| Crystal | Symmetry | Case | Method | Remark | Result |
|---|---|---|---|---|---|
| chlorine-covered silicon (001)-2×1 surface containing rebonded SB steps | - | reaction SiH4(g) + Cl* → H* + SiH3Cl(g) (exchange with a surface group; the two bonds swap partners) at a surface Si atom that is rebonded to a step, surface cell area 4.73 nm² | ωB97M-V//r2SCAN+rVV10 with a CCSD(T) cluster correction | not checked against measurements | adsorption energy before reaction (negative if bound) -0.33 eV; reaction energy (from the separated reactants to the separated products) -0.05 eV; reaction energy (from the separated reactants to the adsorbed products, before desorption) -0.24 eV; desorption energy of the gaseous product 0.19 eV |
| gas-phase reaction Mg(acac)2(py) → Mg(acac)2 + pyridine | - | acac: acetylacetonato, py: pyridine | r2SCAN-D4//PBE0-D3(BJ) | not checked against measurements | bond dissociation enthalpy at 298 K 62.7 kJ/mol |
| Br in place of one Si atom in the top plane of the Si-terminated C54-TiSi2(111) surface | - | axes a < b < c, Br relaxes off the site | BEEF-vdW on rescaled rev-vdW-DF2 geometries | the same calculation in rev-vdW-DF2 missed its lab check on pure metals; the clean surface is partly reconstructed | substitution energy (Br taken from gaseous HBr minus ½ H2, Si returned to solid Si) -1.22 eV; segregation energy (from the like site 4.4 Å deep, negative if this site is favored) -3.79 eV |
| amorphous mixed oxide of indium, gallium and zinc in the atomic proportions 5:1:3 | - | O atom (neighbours Zn at 2.02 Å (which has 4 O), Zn at 2.04 Å (4 O), In at 2.18 Å (5 O), In at 2.21 Å (6 O)), melt-quench model no. 3, without defects, 1 eV smearing, energy calibration from the experimental ZnO peak position | r2SCAN with a full core hole | such values missed their lab check; a learned potential made the glass | peak energy of the O K-edge absorption (5th of 5 peaks) 547.2 eV |
| gas-phase dissociative ionization e⁻ + GeMe(SiH3) → Ge(SiH3)⁺ + CH3 + 2 e⁻ | - | - | PBE0-D3(BJ)//ωB97X-D3(BJ) | not checked against measurements | thermochemical threshold energy at 0 K 10.16 eV |
| α-quartz silica | P3_221 | Zn interstitial defect, in the lowest-energy configuration along its migration path | PBEsol | a rival form or path lies close; not checked against measurements | lowest principal value of the elastic dipole (positive if it expands the crystal) (charge 0) -0.2 eV; middle principal value of the elastic dipole (positive if it expands the crystal) (charge 0) 5.6 eV; highest principal value of the elastic dipole (positive if it expands the crystal) (charge 0) 10.2 eV |
| gas-phase abstraction Ru(cymene)(tmm) + H → Ru(cyclo[C(CH(CH2)(CH3))CHCHC(CH3)CHCH])(tmm) + H2 | - | cymene: p-cymene, tmm: trimethylenemethane | transition-state theory with Eckart tunneling on PW6B95-D3(BJ)//ωB97X-D3(BJ) | not checked against measurements | log10 of the rate constant in cm³ molecule⁻¹ s⁻¹ (100 °C, high-pressure limit) -15.0; log10 of the rate constant in cm³ molecule⁻¹ s⁻¹ (200 °C, high-pressure limit) -14.2; log10 of the rate constant in cm³ molecule⁻¹ s⁻¹ (300 °C, high-pressure limit) -13.6; log10 of the rate constant in cm³ molecule⁻¹ s⁻¹ (400 °C, high-pressure limit) -13.1 |
| a parallel bilayer of WS2 on MoS2 in AbA CaC stacking | - | sites lettered from the bottom, anions in capitals, strained to a common lattice, in an applied vertical field D/ε0, positive upward, atoms held fixed | LDA | not checked against measurements | energy relative to AbA BcB stacking at -2 V/nm 0.00 meV per unit cell; energy relative to AbA BcB stacking at -1 V/nm -0.77 meV per unit cell; energy relative to AbA BcB stacking at -0.4 V/nm -1.23 meV per unit cell; energy relative to AbA BcB stacking at 0 V/nm -1.54 meV per unit cell; energy relative to AbA BcB stacking at 0.4 V/nm -1.85 meV per unit cell; energy relative to AbA BcB stacking at 1 V/nm -2.31 meV per unit cell |
| AlN (wurtzite), Mg content 16.7% and Si content 16.7% of cation sites | - | (0001) film, 0% biaxial strain, one Al32Mg8Si8N48 SQS, single-domain | LDA | not checked against measurements | piezoelectric constant e33 1.59 C/m²; piezoelectric constant e31 -0.64 C/m²; piezoelectric constant e15 -0.36 C/m²; piezoelectric constant e31,f of a clamped film -1.16 C/m² |
| Zn+Ta co-substituted GaN in the zinc blende structure (cation site fractions: Zn 8.33%, Ta 4.17%) | - | relaxed lattice parameters and positions (zero stress), one Ga42Zn4Ta2N48 SQS, no configurational averaging | r2SCAN+rVV10 | the same calculation in HSE06 missed its lab check | computed band gap (counting any defect levels) 1.30 eV |
| amorphous SiBCN with 8% H (modelled as Si28B24N54C8H10) | - | reaction B-C + H2 → B-H + H-C of one molecule with one B-C bond, at one 1.64 Å bond picked for a low transition state, with the attacked B bonded to 1 N and 2 C, and the leaving C to 2 B and 2 Si at angles of 91°, 117° and 121° to the bond, at the transition state | r2SCAN+rVV10 | the glass is a bond-switching model; other bonds change too | Bader charge of the attacked B 1.88 e; Bader charge of the leaving C -2.26 e; Bader charge of the molecule's attacking H -0.36 e; Bader charge of the transferred H 0.09 e |
| wz-AlN with Hf and compensating vacancies on 6.25% and 2.08% of the cation lattice sites, respectively | - | (0001) film, -2% epitaxial strain, one Al44Hf3N48 SQS supercell | r2SCAN+rVV10 | - | mean Born effective charge of Al (perpendicular to c) 2.55 e; mean Born effective charge of Al (along c) 2.69 e; mean Born effective charge of Hf (perpendicular to c) 3.54 e; mean Born effective charge of Hf (along c) 3.95 e; mean Born effective charge of N (perpendicular to c) -2.56 e; mean Born effective charge of N (along c) -2.71 e |
| the gas-phase dissociative ionization e⁻ + Hf(NMe2)2 → Hf(NMe2) + NMe2⁺ + 2 e⁻ | - | - | r2SCAN-D4//ωB97X-D3(BJ) | not checked against measurements; a ground state's spin is unsure; the ion is taken intact, though it has a lower isomer | thermochemical threshold energy at 0 K 12.30 eV |
| cadmium sulfide (CdS) | P6_3mc | (10-10) IDB*, image separation of 29 Å | HSE06 on r2SCAN geometries | not checked against measurements | computed band gap without the fault 2.193 eV |
| α-AlF3(01-12) at its fivefold site | - | ligand transfer F* + AlCl(CH3)2 → CH3* + AlFCl(CH3), which hands CH3 to a top Al atom (originally bonded to 5 F), 1.92 nm² cell | transition-state theory on RPBE//r2SCAN+rVV10 | r2SCAN+rVV10 missed its lab check on barriers; a higher saddle may lie on the way; the products lie above the transition state; the saddle may be that of another motion | log10 of the rate constant of crossing the barrier in s⁻¹ (from the adsorbed state, 150 °C) -1.8; log10 of the rate constant of crossing the barrier in s⁻¹ (from the adsorbed state, 250 °C) 0.7; log10 of the rate constant of crossing the barrier in s⁻¹ (from the adsorbed state, 350 °C) 2.4 |
| formation of cyclo[C(O)CHCHCHCHCHCHCH]* and H* from cyclo[CH(O)CHCHCHCHCHCHCH]* on the Cu(111) facet | - | - | harmonic transition-state theory on r2SCAN+rVV10//rev-vdW-DF2 | the same calculation in rev-vdW-DF2 missed its lab check on barriers | log10 of the forward rate constant in s⁻¹ (200 °C) 7.0; log10 of the forward rate constant in s⁻¹ (300 °C) 8.2; log10 of the forward rate constant in s⁻¹ (400 °C) 9.0; log10 of the backward rate constant in s⁻¹ (300 °C, per site at unit coverages) 0.9 |
| CO/CoSi(100), Co/Si-terminated surface | - | 1.17 nm² surface supercell | rev-vdW-DF2 | not checked against measurements; at best metastable in rev-vdW-DF2; a forced packing, past saturation | mean adsorption energy per adsorbate (negative if bound) (14.5 per nm²) -0.76 eV |
| carbon (C) | Fd-3m | substitutional B dopant paired with a substitutional Si dopant, lowest-energy structure taken separately for each charge | DD-r2SCAN | the pair may not be bound | transition level above valence band (0/-1) 1.66 eV; pressure coefficient of the transition level's height above the valence band (0/-1) 2 meV/GPa; pressure coefficient of the transition level's depth below the conduction band (0/-1) 3 meV/GPa |
| Mg-doped wurtzite ZnO with Mg on 25% of cation sites | - | relaxed lattice parameters and positions (zero stress), one Zn36Mg12O48 SQS, no configurational averaging | HSE06 | not checked against measurements | lattice constant a 3.253 Å; lattice constant c 5.193 Å |
| amorphous InGaZnO4 quenched at 270 K/ps | - | O atom (neighbours Ga at 1.87 Å (which has 4 O), In at 2.15 Å (4 O), In at 2.15 Å (5 O); 2.56 Å from the defect) at an O vacancy holding two H (charge 0; as two H on metals; the missing O was bonded to 2 In, 1 Ga and 1 Zn; nearest metals Ga at 1.8 Å, In at 2.2 Å, In at 2.3 Å, Zn at 2.3 Å and In at 3.6 Å) | HSE06 ΔSCF on r2SCAN geometries | not checked against measurements; a learned potential made the glass | core-level O 1s binding-energy shift (relative to its element's mean in the defect-free film) 0.50 eV |
| wurtzite Zn0.67Mg0.33O with Li on 4.17% of the cation sites and compensating vacancies on 2.08% of the O sites | - | relaxed lattice parameters and positions (zero stress), one Zn30Mg16Li2O47 SQS, no configurational averaging | HSE06 | not checked against measurements | static permittivity perpendicular to c (at fixed strain) 6.87; static permittivity along c (at fixed strain) 8.08 |
| SiCl2I_ad → SiClI_ad + Cl_ad on δ-Ni2Si (100) (Ni-terminated, axes b < a < c) | - | - | rev-vdW-DF2 | not checked against measurements; a bond is so stretched that an adsorbate may be little more than its pieces; an adsorbate has partly split | reaction energy (each species adsorbed separately) -0.25 eV |
| substitutional P on the Ta site 3.3 Å below the N-terminated ε-TaN(10-11) surface | - | - | BEEF-vdW on rescaled rev-vdW-DF2 geometries | the same calculation in rev-vdW-DF2 missed its lab check on pure metals | substitution energy (P taken from gaseous PH3 minus 3/2 H2, Ta returned to solid Ta) 3.90 eV |
| cubic aluminum phosphide | - | Sn-for-P substitution, N_defect = 1e20 cm^-3, charge state -1, free-carrier scattering omitted | PBEsol (partly with r2SCAN force constants) + T-matrix and Boltzmann transport | the same calculation in r2SCAN missed its lab check on dopants that give free carriers; the defect's scattering is probably a little low | mean phonon-defect scattering rate (1 THz) 0.78 ns⁻¹; mean phonon-defect scattering rate (1.5 THz) 9.7 ns⁻¹; mean phonon-defect scattering rate (2 THz) 250 ns⁻¹; mean phonon-defect scattering rate (3 THz) 84 ns⁻¹; mean phonon-defect scattering rate (4 THz) 100 ns⁻¹; mean phonon-defect scattering rate (6 THz) 80 ns⁻¹ |